Calculated properties

| Crystal | Symmetry | Case | Method | Remark | Result |
|---|---|---|---|---|---|
| wurtzite AlN | P63mc | N on Al's site, charge +2, C3v symmetry, atom: the defect's N, with 4 N as neighbours | HSE06 at r²SCAN's lattice | - | single-atom (Einstein) wavenumber (stiffest axis, with all other atoms held) 717 cm-1 |
| Si(111) with a full layer of H, one on each top Si atom | - | etch step (*Si)SiH2F → *SiF + SiH2(g) (SiH2 leaving), 1.15 nm² supercell | r²SCAN+rVV10 | a structure isn't fully relaxed | zero-point correction to the reaction energy (to the separated products) -0.17 eV |
| reaction Co(acac)* → Co* + acac* on Al/Co-terminated CoAl(110) | - | acac: acetylacetonate | harmonic transition-state theory on r²SCAN+rVV10//rev-vdW-DF2 | the same calculation in rev-vdW-DF2 missed its lab check on barriers; the energy of spin polarization is rev-vdW-DF2's; the program warned about an electronic state; may be too high, as its change with spin is borrowed; DFT didn't follow the whole path; the slab's lower magnetic state isn't used | log10 of the forward rate constant in s⁻¹ (200 °C) 0.7; log10 of the forward rate constant in s⁻¹ (300 °C) 3.0; log10 of the forward rate constant in s⁻¹ (400 °C) 4.6; log10 of the backward rate constant in s⁻¹ (300 °C, per site at unit coverages) 4.2 |
| surface reaction AlI(ads) → Al(ads) + I(ads) on Mo(111) | - | - | r²SCAN+rVV10//rev-vdW-DF2 | this method puts whole depositions too far uphill | reaction energy (each species adsorbed separately) -0.82 eV |
| amorphous InGaZnO4 of low density (5.53 g/cm³) | - | In atom (bonded to 5 O at 2.04 to 2.39 Å), defect-free, quenched sample 5 | r²SCAN | such values missed their lab check, which had only other elements; a learned potential made the glass | quadrupole coupling C_Q of ¹¹⁵In 293 MHz; field-gradient asymmetry η 0.26 |
| initially clean wurtzite ZnO(10-10) surface after adsorption of 6.0 HBr molecules per nm² | - | 1.34 nm² supercell | HSE06//r²SCAN+rVV10 | a rebuilt layer, which a real surface needn't reach | highest occupied level of the slab's upper half (relative to vacuum) -7.69 eV; lowest unoccupied level of the slab's upper half (relative to vacuum) -5.73 eV |
| quartz (silicon(IV) oxide) | #154 | substitutional Cr impurity at the Si site (Cr_Si), charge +1, spin 1/2, about C2 symmetry, nucleus: O with 2 Si at 1.60 to 1.62 Å, 3.98 Å from the atom with the most spin, mean of 2 alike | PBEsol on HSE06 geometries | - | isotropic ¹⁷O hyperfine coupling a -1.30 MHz; axial ¹⁷O hyperfine coupling b (A∥ = a + 2b) 0.30 MHz; quadrupole coupling eQVzz/h of ¹⁷O -5.06 MHz; net spin on the atom (in its Voronoi cell) -0.001 electrons |
| AlClI3 on Al-terminated γ-TiAl(110) | - | - | rev-vdW-DF2 | a bond is so stretched that an adsorbate may be little more than its pieces | net Bader charge on the adsorbate -2.14 e; work function change on adsorption (one adsorbate per 1.37 nm²) 0.07 eV; highest harmonic wavenumber of the adsorbate 316 cm-1 |
| tetragonal Hf0.5Zr0.5O2:Sc,P (P42/nmc, 3.12% Sc and 3.12% P relative to all cations) | - | fully relaxed, single Hf15Zr15ScPO64 SQS | PBEsol | not checked against measurements | mean optical permittivity 5.30 |
| BH* → B* + H* on F-precovered Rh(111) (13.9 F/nm²) | - | supercell area of 1.01 nm² | harmonic transition-state theory on rev-vdW-DF2 | this method missed its lab check on clean surfaces' barriers; an adsorbed atom has sunk below the surface; only an estimate, as no saddle converged | log10 of the backward rate constant in s⁻¹ (300 °C, per site at unit coverages) 8.3 |
| amorphous gallium zinc oxide with an atomic Ga:Zn ratio of 1:5 | - | O atom (bonded to 4 Zn at 1.92 to 2.11 Å), defect-free, melt-quenched sample 1 | r²SCAN with semicore states | such values missed their lab check; a learned potential made the glass | quadrupole coupling C_Q of ¹⁷O 2.99 MHz |
| disilicon dinitride oxide (Si2N2O) | #36 | substitutional Cu impurity at the Si site (Cu_Si), charge +1, spin 2, about C1 symmetry, nucleus: O with 1 Si at 1.61 Å and 1 Cu at 1.78 Å, 1.78 Å from the atom with the most spin | DD-PBE0 on HSE06 geometries | - | isotropic ¹⁷O hyperfine coupling a -10.8 MHz; axial ¹⁷O hyperfine coupling b (A∥ = a + 2b) 4.46 MHz; net spin on the atom (in its Voronoi cell) 0.197 electrons |
| substitutionally doped 2H-MoTe2 (P63/mmc, P on Te, site fraction 6.25%, N_P = 1.6×10²¹ cm⁻³) | - | bulk layered crystal, periodic array of neutral dopants, at the undoped r2SCAN+rVV10 lattice, site symmetry 3m | r²SCAN+rVV10 | not checked against measurements | mean nearest-neighbor distance of P 2.388 Å; displacement of P from the lattice site 0.35 Å; mean nearest-neighbor distance of the replaced atom in the undoped host 2.722 Å |
| polar α-In2Se3-type monolayer Ga2Se3 covered with a monolayer of ZrSe2 | - | (1×1)/(1×1) heterostructure, polar layer lattice-matched by strain and polarized away from the ZrSe2 on its six-coordinate side | r²SCAN+rVV10 | not checked against measurements | interlayer binding energy 17.63 meV/Å²; interlayer spacing between the facing atomic planes 3.110 Å; electron transfer from the polar layer to ZrSe2 -0.34 ×10¹² cm⁻² |
| m-HfO2 (-111) slab in vacuum (P21/c, 6 cation layers) | - | bare, doped with 1 La for Hf and 1 interstitial H per 44 Å² cell, dopants in the second cation layer | r²SCAN on r²SCAN+rVV10 geometries | not checked against measurements | solution energy (taking up hexagonal La2O3 and H2O and giving off monoclinic HfO2) 0.992 eV per La; change on doping in the vacuum-level step (face near the dopants minus far face) 0.66 eV |
| amorphous indium gallium oxide with an atomic In:Ga ratio of 1:2 | - | O atom (neighbours Ga at 1.91 Å (which has 4 O), Ga at 1.92 Å (5 O), In at 2.18 Å (6 O); 3.41 Å from the defect) at an O vacancy (charge +2; the missing O was bonded to 4 In; nearest metals In at 2.0 Å, In at 2.2 Å, In at 2.5 Å, Ga at 3.2 Å and In at 3.5 Å) | HSE06 ΔSCF on r²SCAN geometries | not checked against measurements; a learned potential made the glass; includes a lasting rearrangement of the glass; without the cell's charged background, about 0.2 eV higher per unit of positive charge | core-level O 1s binding-energy shift (relative to its element's mean in the defect-free film) 0.95 eV |
| Cl on N's site in a stack of monoclinic ZrO2(010) between TiN(001) electrodes with 5.5 more O per nm² | - | in the electrode's outer plane at interface 1, at a site bonded to 5 Ti, 9.2×10¹³ per cm² | r²SCAN | one site in one model; includes a wider rearrangement of the stack; not checked against measurements | formation energy at the electrode's Fermi level (against Cl2 molecules and N2 molecules) 1.12 eV |
| rutile tin(IV) oxide | #136 | interstitial Fe (Fe_i), net charge: +3, number of unpaired electrons: 5 | r²SCAN + T-matrix | not checked against measurements; the defect's scattering is probably a little low; a weak resonance can come from the cell's size; leaves out scattering by the defect's spin or reorientation | resonant phonon-scattering frequency 1.8 THz |
| hydroxyl-covered β-Ga2O3(010) (terminal OH: 5.8/nm², bridging OH: 5.8/nm²) after an uptake of 1.5 HCl/nm² | - | 1.37 nm² supercell | r²SCAN+rVV10 | - | mean Bader charge before the modification (surface O bonded to 1 H of the added atoms) -1.27 e; mean Bader charge after the modification (surface O bonded to 1 H of the added atoms) -1.24 e |
| F-transfer step from adsorbed WF2 to the W(110) surface, WF2* → WF* + F* | - | - | harmonic transition-state theory on optB88-vdW//rev-vdW-DF2 | the same calculation in rev-vdW-DF2 missed its lab check on barriers | log10 of the forward rate constant in s⁻¹ (200 °C) 5.9; log10 of the forward rate constant in s⁻¹ (300 °C) 7.2; log10 of the forward rate constant in s⁻¹ (400 °C) 8.2; log10 of the backward rate constant in s⁻¹ (300 °C, per site at unit coverages) 8.4 |
| loss of Cl⁻ from GeClI3 on gas-phase electron attachment to leave neutral GeI3 | - | - | B2GP-PLYP-D3(BJ)//ωB97X-D3(BJ) | not checked against measurements | thermochemical threshold energy at 0 K -0.04 eV |
| perovskite-phase SrTiO3 with Ba occupying 3 of the Sr sites in 4 formula units | - | lowest arrangement found, (001) film clamped to the lattice of SrMoO3, space group Pm | r²SCAN+rVV10 | not checked against measurements; for one orientation of the dopants | mean bond length of Ba 2.815 Å; shortest bond of Ba 2.748 Å; effective coordination number of Ba 11.9; largest displacement of Ba from its ideal site 0.09 Å; mean bond length of Sr 2.779 Å; shortest bond of Sr 2.688 Å |
| Lu3Ir2Ge3 | #63 | r2SCAN-optimized geometry with lattice parameters a < b < c | PBEsol | - | mean Fermi velocity 4.71 ×10⁵ m/s |
| amorphous gallium zinc oxide with an atomic Ga:Zn ratio of 1:1 | - | Zn atom (bonded to 3 O; to 4 O without the defect; 2.67 Å from the defect) at an O vacancy holding one H (charge +1; as H on metal; the missing O was bonded to 2 Ga and 2 Zn; nearest metals Ga at 1.8 Å, Zn at 2.0 Å, Ga at 2.5 Å, Zn at 2.7 Å and Zn at 2.9 Å) | LAK on r²SCAN geometries | such values missed their lab check; a learned potential made the glass | quadrupole coupling C_Q of ⁶⁷Zn 51.3 MHz |